First-principles data

DFT-PBE gives the (001) surface of rutile vanadium dioxide (5.7 Å film) a density of states within about 0.2 eV of the Fermi energy of 0.495 states/eV per atom, a spin polarisation near the Fermi level of 99.21 % and a max. atomic spin moment ms of 1.124 Bohr magnetons.
DFT-PBEsol gives the (100) surface of TaTiGe2Si2 (No. 5) (6.5 Å film) a density of states within about 0.2 eV of the Fermi energy of 0.571 states/eV per atom.
DFT-PBE gives the (110) surface of MoGeSi (No. 107) (11.5 Å film) a density of states within about 0.2 eV of the Fermi energy of 0.537 states/eV per atom.
PBE+D3(BJ) predicts that an isolated sheet of VZrHfSe6 (No. 156) (1 layer) has a density of states within about 0.2 eV of the Fermi energy of 0.648 states/eV per atom, a spin polarisation near the Fermi level of 34.61 % and a max. atomic spin moment ms of 1.689 Bohr magnetons.
DFT-PBE gives the (001) surface of Sn2CuAu (No. 58) (6.5 Å film) a density of states within about 0.2 eV of the Fermi energy of 0.709 states/eV per atom.
DFT-PBEsol gives Pt2YSi2 (No. 129) a density of states within about 0.2 eV of the Fermi energy of 0.497 states/eV per atom.
PBE+D3(BJ) gives an isolated sheet of SnTiSe4 (No. 12) (2 layers) a density of states within about 0.2 eV of the Fermi energy of 0.219 states/eV per atom.
DFT-PBEsol gives GeSi4C (No. 44) (remark: doubtful) a density of states within about 0.2 eV of the Fermi energy of 0.079 states/eV per atom.
DFT-PBEsol predicts that the (10-10) surface of ordered In0.5Al0.5As (No. 164) (13.3 Å film) has a density of states within about 0.2 eV of the Fermi energy of 0.413 states/eV per atom.
DFT-PBE gives Al3Sn (I4/mmm) a density of states within about 0.2 eV of the Fermi energy of 0.422 states/eV per atom and a Fermi velocity averaged over the Fermi surface of 13.29 10⁵ m/s.
vdW-DF-cx predicts that a film with its surfaces parallel to the (10-10) planes of palladium ditelluride (about 10 Å thick) (remark: doubtful) has a density of states within about 0.2 eV of the Fermi energy of 0.289 states/eV per atom.
DFT-PBEsol gives the (110) surface of ZnCoRuGe (No. 216) (4.1 Å film) a density of states within about 0.2 eV of the Fermi energy of 1.744 states/eV per atom.
DFT (r2SCAN) predicts that ZrN (P63/mmc) has a density of states within about 0.2 eV of the Fermi energy of 0.262 states/eV per atom.
PBE+D3(BJ) gives an isolated sheet of HfSTe (No. 156) (1 layer) a density of states within about 0.2 eV of the Fermi energy of 0.222 states/eV per atom.
DFT (LDA) gives an isolated sheet of TaLuS2Se2 (No. 6) (2 layers) a density of states within about 0.2 eV of the Fermi energy of 0.130 states/eV per atom.
RPBE gives a film with its surfaces parallel to the (10-10) planes of NbTa2N3 (about 14 Å thick (on the ordered crystal's own axes), with C for the outermost N) a density of states within about 0.2 eV of the Fermi energy of 0.310 states/eV per atom.
DFT-PBE predicts that C40 TaSi2 (P6222) has a density of states within about 0.2 eV of the Fermi energy of 0.339 states/eV per atom.
DFT (r2SCAN) predicts that the (10-10) surface of Mg2Ba (No. 194) (16.8 Å film) has a density of states within about 0.2 eV of the Fermi energy of 0.819 states/eV per atom.
DFT (LDA) gives the (001) surface of Ti2ZrN3 (No. 71) (9.3 Å film) a density of states within about 0.2 eV of the Fermi energy of 0.372 states/eV per atom.
DFT-PBE predicts that WPb2 (P6222) has a density of states within about 0.2 eV of the Fermi energy of 0.676 states/eV per atom.
PBE+D3(BJ) predicts that an isolated sheet of copper(II) selenide (No. 59) (1 layer) has a density of states within about 0.2 eV of the Fermi energy of 0.391 states/eV per atom.
vdW-DF2 predicts that the (001) surface of LaNiBN (P4/nmm) (14.7 Å film) has a density of states within about 0.2 eV of the Fermi energy of 0.518 states/eV per atom.
DFT (r2SCAN) predicts that the (11-20) surface of MoW2N3 (No. 187) (7.1 Å film) has a density of states within about 0.2 eV of the Fermi energy of 0.490 states/eV per atom.
DFT-PBEsol predicts that the (10-10) surface of hcp Sr (P63/mmc) (7.2 Å film) has a density of states within about 0.2 eV of the Fermi energy of 1.401 states/eV per atom.